Calculated properties

Crystal  Space group  Functional  Result
Ra2HgSn  #225  r2SCAN  compression modulus 25 GPa
Bi17Te2  #166  r2SCAN+rVV10  DOS at the Fermi level 0.24 per eV per atom
BiF3  #167  r2SCAN, averaged at 300 K, over all directions  average effective mass of holes 0.31 m₀
AgCuGa2Se4  #82  r2SCAN  calculated Eg 0.55 eV